r2SCAN+rVV10 predicts that monoclinic K4Sr3Bi3Se10 (#12) has an E_f of -1.32 eV atom⁻¹. r2SCAN+U predicts that tetragonal Ac3Fe2Mo2O13 (#139) has a magnetic moment per atom of 0.05 μB/atom. r2SCAN+U gives triclinic Cs4NiO5 (#2) (remark: the magnetic order is undecided) a magnetic moment per atom of 0.10 μB/atom. PBE gives hexagonal CrTa3Se6 (#182) a maximum magnetic moment on an individual atom of 2.91 μB, a spontaneous magnetization of 0.18 T, an absolute spin polarisation at the Fermi level of 85 % and an energy gain of the FM state over the most stable alternative spin configuration of 26 meV per magnetic atom. r2SCAN+rVV10 predicts that trigonal Mg3As2Cl12 (#143) has a volumetric mass density of 2.52 g/cm^3, a decomposition energy ΔEd (compound minus competing phases) of 12 meV per atom and a cohesive energy Ec of 3.20 eV atom⁻¹. HSE06 gives trigonal Ga2HfS4 (#164) a computed smallest direct band-gap energy Eg,dir of 2.28 eV. r2SCAN+rVV10 predicts that triclinic (H3O)4K3Li(SO4)4 (#1) has a mean atomic volume of 11.3 Å³ per atom. r2SCAN predicts that Gd2Ru3Os2Ga9 (I4/mmm) has a volumetric mass density of 10.60 g/cm^3, a cohesive energy Ec of 4.76 eV atom⁻¹ and a D(EF) of 0.198 per eV per atom.